Arsenic at the sulfur position (As_S) in chalcopyrite silver aluminum disulfide (1 out of 16) was studied in PBE+D3, where its net spin magnetisation per cell equals 1 μB and its largest local spin magnetic moment μ_spin equals 0.441 μB.
Within DFT (PBEsol), a neutral As interstitial in InGaAsSb [Pmm2] (32-atom cell) (remark: doubtful) is found to have a net spin magnetisation per cell of 0.479 μB and a largest local spin magnetic moment μ_spin of 0.061 μB.
Niobium at the zirconium position (Nb_Zr) in HfTiZr₂O₈ [Fmm2] (1 out of 4) was studied in LAK, where its net spin magnetisation per cell equals 1 μB and its largest local spin magnetic moment μ_spin equals 0.710 μB.
A neutral aluminum-on-selenium antisite (Al_Se) in Al₂SeS [P6̄m2] (32-site supercell) was studied in DFT-LDA (remark: doubtful: the moment doesn't fit the electron count, so bands are partly filled on this k-mesh), where its net spin magnetisation per cell equals 0.769 μB and its largest local spin magnetic moment μ_spin equals 0.043 μB.
Within DFT (PBEsol), N substituting for O in reidite (ZrSiO4) [I41/a] (6.25% N) is found to have a net spin magnetisation per cell of 1 μB and a largest local spin magnetic moment μ_spin of 0.480 μB.
Within DFT (PBE), a neutral missing silicon atom (v_Si) (site 2 of 2) in α-trisilicon tetranitride (28-site supercell) is found to have a net spin magnetisation per cell of 4 μB and a largest local spin magnetic moment μ_spin of 0.318 μB.
A neutral Hg-on-Sb antisite in KHgSb [P63/mmc] (24-atom cell) was studied in PBE0 (remark: doubtful), where its net spin magnetisation per cell equals 0.500 μB and its largest local spin magnetic moment μ_spin equals 0.046 μB.
Within DFT (PBE), zinc at the gallium position (Zn_Ga) in beta-InGaO₃ (x_Zn = 25%) (remark: doubtful: a missing or small moment may come from starting with too little spin, or none) is found to have a net spin magnetisation per cell of 0.000 μB and a largest local spin magnetic moment μ_spin of 0.000 μB.
A neutral missing cadmium atom (v_Cd) in β-CdH₂O₂ (30-site supercell) was studied in DFT-LDA, where its net spin magnetisation per cell equals 2 μB and its largest local spin magnetic moment μ_spin equals 0.175 μB.
Within B3LYP, antimony at the selenium position (Sb_Se) in beta-indium(II) selenide (1 out of 16) (remark: doubtful) is found to have a net spin magnetisation per cell of 0.500 μB and a largest local spin magnetic moment μ_spin of 0.127 μB.
Arsenic at the sulfur position (As_S) in a sheet of copper tungsten sulfide (x_As = 25%) was studied in DFT (PBEsol) (remark: doubtful), where its net spin magnetisation per cell equals 0.280 μB and its largest local spin magnetic moment μ_spin equals 0.055 μB.
Within r2SCAN meta-GGA, nitrogen at the oxygen position (N_O) in calcite-type scandium orthoborate (x_N = 8.33%) is found to have a net spin magnetisation per cell of 1 μB and a largest local spin magnetic moment μ_spin of 0.573 μB.
Within DFT (PBEsol), a neutral Br vacancy in Cs2ClBr [P4/mmm] (under +1.2% of biaxial strain in the (001) plane, 32-atom cell) is found to have a net spin magnetisation per cell of 1 μB and a largest local spin magnetic moment μ_spin of 0.016 μB.
Within DFT (PBE), lead at the gallium position (Pb_Ga) in Co₃GaSnS₂ [R3̄m] (1 out of 4) is found to have a net spin magnetisation per cell of 1 μB and a largest local spin magnetic moment μ_spin of 0.110 μB.
Within DFT (PBE), chlorine at the oxygen position (Cl_O) (site 3 of 3) in Mg₄ZnO₅ [R3̄m] (1 out of 20) (remark: doubtful) is found to have a net spin magnetisation per cell of 0.125 μB and a largest local spin magnetic moment μ_spin of 0.017 μB.
A neutral hydrogen interstitial defect (Hᵢ) in 1T-hafnium disulphide ((0001)-oriented, in-plane biaxial strain of +3%, supercell size 27 atoms) was studied in mBJ (remark: doubtful), where its net spin magnetisation per cell equals 1 μB.
Within vdW-DF-cx, antimony at the sulfur position (Sb_S) in a sheet of In₂SeS (x_Sb = 25%) is found to have a net spin magnetisation per cell of 0.997 μB and a largest local spin magnetic moment μ_spin of 0.322 μB.
A neutral Cs vacancy in Cs2AgAlCl6 [Fm-3m] (40-atom cell) was studied in DFT (PBEsol) (remark: doubtful), where its net spin magnetisation per cell equals 1 μB.
A neutral missing aluminum atom (v_Al) (site 2 of 3) in InAl₃O₆ [R3] (40-site supercell) was studied in DFT (PBEsol), where its net spin magnetisation per cell equals 3 μB and its largest local spin magnetic moment μ_spin equals 0.302 μB.
A neutral gallium-on-tantalum antisite (Ga_Ta) in GaTaC₂ [R3m] (28-site supercell) was studied in DFT (PBEsol) (remark: doubtful), where its net spin magnetisation per cell equals 0.005 μB.
Arsenic at the sulfur position (As_S) (7-fold site) in K₆ZnS₄ [P6₃mc] (x_As = 12.5%) was studied in DFT (PBEsol), where its net spin magnetisation per cell equals 1 μB and its largest local spin magnetic moment μ_spin equals 0.258 μB.
Bi substituting for Te in Cd2SeTe [P3m1] (1 in 9) was studied in DFT (PBE) (remark: doubtful), where its net spin magnetisation per cell equals 0.000 μB and its largest local spin magnetic moment μ_spin equals 0.000 μB.
Within PBE+D3(BJ), As substituting for Se (site 1 of 2) in InGa3Te2Se2 [P3m1] (12.5% As) (remark: doubtful: the moment doesn't fit the electron count, so bands are partly filled on this k-mesh) is found to have a net spin magnetisation per cell of 0.549 μB and a largest local spin magnetic moment μ_spin of 0.040 μB.
C substituting for N (site 4 of 4) in Ge3N4 [P31c] (1 in 16) was studied in PBE+D3(BJ), where its net spin magnetisation per cell equals 1 μB and its largest local spin magnetic moment μ_spin equals 0.841 μB.
Within rev-vdW-DF2+U, arsenic at the sulfur position (As_S) (site 4 of 4) in KCrP₂S₇ [C2] (x_As = 14.3%) is found to have a net spin magnetisation per cell of 2 μB and a largest local spin magnetic moment μ_spin of 3.191 μB.
A neutral missing gallium atom (v_Ga) in gallium(III) arsenide [I4̄m2] ((001)-oriented, in-plane biaxial strain of -2%, supercell size 32 atoms) was studied in DFT (PBE) (remark: doubtful), where its net spin magnetisation per cell equals 0.477 μB and its largest local spin magnetic moment μ_spin equals 0.030 μB.
Boron at the silicon position (B_Si) (site 1 of 2) in HfZrSi₂O₈ [I4̄m2] (1 out of 6) was studied in DFT (PBE), where its net spin magnetisation per cell equals 1 μB and its largest local spin magnetic moment μ_spin equals 0.238 μB.
La substituting for Ba in Ba2H3NO6 [P-62m] (1 in 4) was studied in DFT (PBEsol), where its net spin magnetisation per cell equals 1 μB and its largest local spin magnetic moment μ_spin equals 0.224 μB.
Within DFT (PBE), tin at the aluminum position (Sn_Al) (site 4 of 4) in MgZnAl₄O₈ [P1] (1 out of 8) (remark: doubtful) is found to have a net spin magnetisation per cell of 0.124 μB and a largest local spin magnetic moment μ_spin of 0.042 μB.
Within DFT (PBEsol), strontium at the lanthanum position (Sr_La) in lanthanum rhodium oxide [Pnma] (x_Sr = 25%) (remark: doubtful) is found to have a net spin magnetisation per cell of 0.173 μB and a largest local spin magnetic moment μ_spin of 0.027 μB.
A neutral C vacancy in siderite (FeCO3) [R-3c] (30-atom cell) was studied in DFT (PBEsol), where its net spin magnetisation per cell equals 27.4 μB.
Nitrogen at the oxygen position (N_O) (site 4 of 4) in Cu₂InGaO₄ [P6̄m2] (1 out of 24) was studied in r2SCAN meta-GGA, where its net spin magnetisation per cell equals 1 μB and its largest local spin magnetic moment μ_spin equals 0.180 μB.